According to SevenNet-0 (machine-learned potential), Cs$_4$Sn$_3$PbSb$_4$ in P3m1 (-1.6% (10-10) biaxial strain) has a lowest zone-center optical phonon frequency (negative if imaginary) of -37.04 cm-1. At the AM05 level, Ti2N in P-3m1 shows a density of electronic states g(E) within roughly 0.2 eV on either side of the Fermi level of 1.082 states/eV per atom and a mean Fermi velocity ⟨v$_F$⟩ of 2.085 10⁵ m/s. According to r²SCAN+D3(BJ), LaBr$_2$I in R-3m has an enthalpy of formation of -2.16 eV/atom. According to SOGGA, Hf$_2$ZrSe$_5$Te in Cm has a density of electronic states g(E) within roughly 0.4 eV on either side of the Fermi level of 0.171 states/eV per atom. At the hybrid DFT (HSE06) level, TaAsSe in Pbcm shows a mean atomic volume of 19.0 Å3/atom. At the HSE12 level, delta′-niobium mononitride (-1.6% axial strain in the [0001] direction) shows a lowest zone-center optical phonon frequency (negative if imaginary) of 190.7 cm-1. At the DFT-PBEsol level, Al$_3$BP$_4$ in P6$_3$mc shows an enthalpy of formation of -0.41 eV/atom. According to MACE-MPA-0 (machine-learned potential), Li5AgCu4 in Cmmm (-1.5% uniaxial strain along [100]) has a lowest zone-center optical phonon frequency (negative if imaginary) of 60.18 cm-1. At the B1WC level, GeTiO4 in P2/c shows a calculated E$_g$ of 3.73 eV. According to WC, RbSrBi in P4/nmm has a lowest zone-center optical phonon frequency (negative if imaginary) of 28.61 cm-1. According to HISS, Ta4VN5 in P-6m2 has a mean atomic volume of 10.1 Å3/atom. According to MACE-MPA-0 (machine-learned potential), KHfO$_3$ in C2/m has a K$_0$ of 96 GPa. At the PET-MAD-S 1.6 (machine-learned potential) level, Mg4IrCu3 in P4/mmm shows an elastic constant C$_{11}$ of 172.0 GPa, an elastic constant C$_{12}$ of 13.98 GPa, an elastic constant C$_{13}$ of 79.92 GPa, an elastic constant C$_{33}$ of 110.7 GPa and an elastic constant C$_{44}$ of 69.12 GPa. At the DFT (r2SCAN) level, Tl$_3$VSe$_4$ in I-43m (+4.5% (111) biaxial strain) shows an energy relative to the unstrained structure of 9.469 meV atom⁻¹ and an average in-plane stress (tensile positive) of 1.177 GPa. According to DFT (r2SCAN), La$_3$Ti$_3$Al$_2$C$_2$ in Fmmm (remark: doubtful: the cell and its end members may not have kept one structure) has a ΔH$_{mix}$ relative to Ti$_3$AlC (Pm-3m) and La$_3$AlC (Pm-3m) of 279.1 meV atom⁻¹. According to DFT (r2SCAN), Hf2WPd in P4/mmm (+4.5% uniaxial strain along [110]) (remark: without LO-TO splitting) has an ω$_{max}$(Γ) of 168 cm-1.